r2SCAN on r2SCAN+rVV10 geometries run on gaseous benzaldehyde, C atom (bonded to 3 C), one molecule in free space finished: ground-state Bader charge of C = 0.02 e, net Bader charge of the core-ionized carbon atom, core-hole charge included = -1.24 e
ωB97M-V//r2SCAN+rVV10 run on amorphous Si₃N₄ with surface densities of 4.3 NH₂ and 4.3 NH per nm², reaction N-H* + Mo(C6H6)2 → N-Mo(C6H6)(C6H6·H)*, 1.16 nm² periodic slab model (remark: r2SCAN+rVV10 missed its lab check on barriers; a lower path may exist; an approximate top, which may be no true saddle; its edge-sharing tetrahedra may be unusually reactive; one patch of a glass that a learned potential made; the slab has a lower form) finished: reaction barrier from the adsorbed state = 2.25 eV
RPBE//rev-vdW-DF2 run on reaction Ru(acac)2(CO)2(g) + 18 H2O(g) → Ru(s) + 12 CO2(g) + 25 H2(g), acac: acetylacetonate (remark: this method missed its lab check, putting depositions too far uphill) finished: electronic reaction energy ΔEr = 7.77 eV, free energy of reaction, ΔGr, at 200 °C and a partial pressure of 1 bar for each gas = -6.30 eV, free energy of reaction, ΔGr, at 300 °C and a partial pressure of 1 bar for each gas = -8.28 eV, free energy of reaction, ΔGr, at 400 °C and a partial pressure of 1 bar for each gas = -10.32 eV
transition-state theory on rev-vdW-DF2//r2SCAN+rVV10 run on bare W(110), reaction MoCl5 → MoCl4* + Cl* at a full inhibitor layer of 1,3-diisopropylimidazol-2-ylidene (bound by IiPr → C9H15N2* + ½ H2; 1.3 per nm²), 1.48 nm² cell, gas at 10 Pa (remark: not checked against measurements; an unconfirmed saddle; other bonds change too; the inhibitors move aside, over an unknown barrier; with estimated vibrations) finished: log10(k_−1/s⁻¹) for the reverse step at 400 °C = 7.9
ωB97M-V/SMD//B3LYP-D4 with no outer waters run on complex formation equilibrium CH₅N + [Co(H₂O)₆]²⁺ ⇌ [Co(CH₅N)(H₂O)₅]²⁺ + H₂O in aqueous medium, ligand, in any protonation state: methylamine (remark: this method missed its lab check; the method's mean absolute error on like measurements is 8.1 log units) finished: log10 of the stability constant at 25 °C = 3.6, standard reaction Gibbs energy at 25 °C = -20.5 kJ mol⁻¹
ωB97M-V//r2SCAN+rVV10 run on Mo(CO)₆ on amorphous SiO₂ (4.1 F per nm²), undissociated, 0.69 molecules/nm² (remark: not checked against measurements; one small patch, and a learned potential made the glass; the surface is metastable, as it has a lower form) finished: adsorption energy (negative if bound) = -0.68 eV
RPBE//rev-vdW-DF2 run on P-covered CoAl(110) surface with Al/Co termination (atomic P adlayer), periodic surface cell of 0.91 square nanometres (remark: not checked against measurements) finished: average formation energy per adsorbate with respect to PH₃ and H₂ gases, 1.1 adsorbates/nm² = -1.21 eV, average formation energy per adsorbate with respect to PH₃ and H₂ gases, 4.4 adsorbates/nm² = -1.18 eV, average formation energy per adsorbate with respect to PH₃ and H₂ gases, 6.6 adsorbates/nm² = -0.97 eV, average formation energy per adsorbate with respect to PH₃ and H₂ gases, 8.8 adsorbates/nm² = -0.84 eV, average formation energy per adsorbate with respect to PH₃ and H₂ gases, 11.0 adsorbates/nm² = -0.68 eV, average formation energy per adsorbate with respect to PH₃ and H₂ gases, 13.2 adsorbates/nm² = -0.61 eV
PBEsol + Boltzmann transport with a constant relaxation time run on Rb-Au-Sn compound Rb₄Au₇Sn₂ (space group R3̄m), after r2SCAN structural relaxation (remark: the same calculation in r2SCAN missed its lab check on Hall coefficients for a constant mean free path) finished: ordinary Hall coefficient for B ∥ a and ωcτ ≪ 1 at 295 K (RH < 0 for electrons) = -4.10 ×10⁻¹⁰ m³/C, initial slope dρ_H/dB of the ordinary Hall resistivity at 295 K for B ∥ c (negative if electron-like) = -23.4 ×10⁻¹⁰ m³/C, ordinary Hall coefficient R0 in the weak-field limit at 295 K, averaged over directions (negative for electron-like carriers) = -10.5 ×10⁻¹⁰ m³/C
transition-state theory on PBEsol with r2SCAN+rVV10's prefactor run on lone Cu adatom on Cu(111) precovered with 0.25 ML of I (remark: not checked against measurements; the added element's arrangement is assumed; only a scale, as the barrier is under 3 kT) finished: per-path rate constant for hopping in the lowest-barrier direction at 250 °C = 1.5e+11 s⁻¹, per-path rate constant for hopping in the lowest-barrier direction at 400 °C = 2.8e+11 s⁻¹
CCSD(T)//ωB97X-D3(BJ) run on the gas-phase dissociation dmbd → CH3C(CH2)CCH2 + CH3, parent molecule: 2,3-dimethyl-1,3-butadiene (remark: not checked against measurements) finished: bond cleavage energy at 0 K = 3.92 eV
CCSD(T)//PBE0-D3(BJ) run on the gas-phase reaction ZnBr2 + H2S → ZnBr(SH) + HBr (remark: not checked against measurements) finished: ΔH_rxn at 298 K = 45.9 kJ mol⁻¹
r2SCAN ΔSCF on r2SCAN+rVV10 geometries run on hydroxylated monoclinic HfO₂(1̄11) surface (2.3 terminal OH/nm², 2.3 bridging OH/nm²), O atom (in H2HfO2; bonded to H and Hf, and to Hf of the surface) of the adsorbed product of the step O-H* + O-Hf(OH)3* → (O)2Hf(OH)2* + H2O (earlier: HfCl4 binds at O-H and loses Cl as HCl, then H2O replaces the grafted group's Cl with OH, releasing HCl (three times)), areal coverage of 0.76 per square nanometer (remark: its lab check passed, but had no case like this; the product may have lower forms) finished: O 1s XPS peak position on a binding-energy scale zeroed at the adsorbate-free surface's vacuum level and calibrated with one measured line = 537.34 eV, O 1s CLS relative to the substrate component = 2.14 eV, initial-state component of the O 1s binding energy shift with respect to the substrate line = 1.06 eV, O 1s core-level shift from the substrate line (final-state part only) = 1.08 eV
r2SCAN meta-GGA run on low-density a-InGaZnO₄ (ρ = 5.53 g/cm³), O atom (bonded to 2 In, 1 Ga and 1 Zn; 3.22 Å from the defect) at an O vacancy (charge 0; the missing O was bonded to 1 In, 1 Ga and 1 Zn; nearest metals Zn at 2.2 Å, In at 2.2 Å, Ga at 2.6 Å, Zn at 3.2 Å and Zn at 3.3 Å) (remark: not checked against measurements; a learned potential made the glass; it may ionize in a larger cell; with the core hole its sign may differ) finished: O 1s binding energy shift in the initial-state approximation, relative to the O mean in the pristine film = 0.08 eV, initial-state oxygen 1s core-electron binding energy minus that of the same atom without the defect = -0.19 eV
PBE0-D4//rev-vdW-DF2 run on solid Au(C9H18N2)(hmds) (C9H18N2 has SMILES CC(C)N1[C-]=[N+](C(C)C)CC1), molecular crystal, space group C2/c, 2 formula units per primitive cell (remark: the same calculation in rev-vdW-DF2 missed its lab check on differences between like compounds) finished: static sublimation energy without vibrational contributions = 131.4 kJ mol⁻¹, ΔH_sub(298 K) estimated as ΔE_static − 2RT = 126.5 kJ mol⁻¹, D4 dispersion contribution to the static sublimation energy = 136.7 kJ mol⁻¹
DLPNO-CCSD(T)/CBS//B3LYP-D4 plus ωB97M-V/SMD solvation run on HF-mediated Si–N bond scission in the SiBN model cluster Si(NH₂)₃-NHBH₂ in water, associative attack at 1 molar etchant, with 3 more water molecules included explicitly (remark: this method missed its lab check) finished: G_rel of the product complex (25 °C, reference: infinitely separated reactants) = -89.8 kJ mol⁻¹
scalar-relativistic r2SCAN run on pair of neutral N and O atoms in vacuum, minimum-energy electronic state among those found finished: energy of the next electron configuration found above the lowest at 0.05 Å separation = 0.02 eV, energy of the next electron configuration found above the lowest at 0.1 Å separation = 0.70 eV, energy of the next electron configuration found above the lowest at 0.125 Å separation = 0.13 eV, energy of the next electron configuration found above the lowest at 0.15 Å separation = 0.25 eV, energy of the next electron configuration found above the lowest at 0.2 Å separation = 0.70 eV, energy of the next electron configuration found above the lowest at 0.25 Å separation = 0.91 eV
transition-state theory on r2SCAN+rVV10 run on hydroxylated monoclinic ZrO2(-111), with 4.5 bridging OH per nm², tetrakis(dimethylamido)hafnium adsorbed on a full inhibitor layer of bis(dimethylamino)dimethylsilane (bound by SiMe2(NMe2)2 + H* → SiC4H12N* + C2H7N; 2.3 per nm²), less one molecule per cell,, 1.33 nm² cell (remark: not checked against measurements; with estimated vibrations) finished: activation energy of non-dissociative desorption at 250 °C (Arrhenius) = 1.90 eV, log10 of the pre-exponential for desorption of the adsorbed molecule without reaction, in s⁻¹, at 250 °C = 25.1, log10 of the rate constant for non-dissociative desorption in s⁻¹ at 150 °C = 2.5, log10 of the rate constant for non-dissociative desorption in s⁻¹ at 250 °C = 6.8, log10 of the rate constant for non-dissociative desorption in s⁻¹ at 350 °C = 9.8
r2SCAN+rVV10//rev-vdW-DF2 run on decomposition SiCl₃CH₃* → SiCl₂CH₃* + Cl* over Si-terminated PtSi(011), indexed with b < a < c (remark: not checked against measurements) finished: reaction energy at infinite separation of the adsorbed species = -1.64 eV
r2SCAN+rVV10//rev-vdW-DF2 run on elementary step NH₂* + O* → NH* + OH* on β-Mo₂N(001) with mixed Mo/N termination (remark: not checked against measurements) finished: reaction energy at infinite separation of the adsorbed species = 0.16 eV
r2SCAN with HSE06 band edges run on 4H-carborundum (space group P6₃mc), point defect Coᵢ (remark: a lower state may be missing; less sure for a partly filled d or f shell; a charge may not be stable; an unsure finite-size correction; the host's gap may be too narrow) finished: (3+/2+) triple donor level above the valence band = 0.01 eV, (3+/2+) triple donor level below the conduction band = 3.13 eV
scalar-relativistic PBE0 run on pair of neutral Al and Ru atoms in vacuum, head-on impact, CM-frame energies, lowest electronic state obtained (remark: not checked against measurements) finished: distance of closest approach r0 at E = 1000 eV = 0.514 angstrom, distance of closest approach r0 at E = 3000 eV = 0.3448 angstrom
PBE0-D3(BJ) run on gas-phase reaction Te(OMe)2 + NH3 → Te(NH2)(OMe) + MeOH (remark: not checked against measurements) finished: ΔH_rxn at 298 K = 1.8 kJ mol⁻¹, entropy change of the reaction at 298 K and 1 bar = 20 J/(mol K)
PBE0-D3(BJ)/SMD//B3LYP-D4 run on splitting of the Si–O linkage of Si(NHSiH₃)₂(OH)-OSiH₃ (a molecular model of silicon oxynitride) by the F⁻ anion in aqueous media, associative attack at 1 molar etchant, with 3 more water molecules included explicitly (remark: this method missed its lab check; the change with temperature is unreliable) finished: base-10 logarithm of the per-bond Eyring rate in s⁻¹ at 80 °C and an etchant concentration of 1 mol L⁻¹ = 0.6
r2SCAN-D4//PBE0-D3(BJ) run on gas-phase reaction Bi(NEtMe)3 → BiH(NEtMe)2 + MeN=CHMe (remark: not checked against measurements) finished: one-step enthalpic barrier at 298 K = 166.2 kJ mol⁻¹